* periodic anatase TiO2/SiO2 (001) heterostructure, 2/2 cation-plane stacking, zero stress, P21/m, ideal anatase axes a ≤ b: PBEsol on r2SCAN+rVV10 geometries (remark: not checked against measurements) average Born effective charge of Si along the a axis 3.86 e, avg. Si Born effective charge (BEC, bb component) 3.91 e, mean cc component of the Born effective charge tensor of Si 4.46 e, average Born effective charge of Ti along the a axis 5.86 e, avg. Ti Born effective charge (BEC, bb component) 5.36 e, mean cc component of the Born effective charge tensor of Ti 3.93 e
* perovskite-phase SrTiO3 with Si occupying 1 of the Ti sites in 8 formula units, fully optimized at 0 GPa, space group R-3, pseudocubic axes chosen so that a ≤ b ≤ c: PBEsol on r2SCAN+rVV10 geometries (remark: not checked against measurements) average Born effective charge of Si along the a axis 5.23 e, avg. Si Born effective charge (BEC, bb component) 5.23 e, mean cc component of the Born effective charge tensor of Si 5.23 e, average Born effective charge of O along the a axis -3.15 e, avg. O Born effective charge (BEC, bb component) -3.15 e, mean cc component of the Born effective charge tensor of O -3.15 e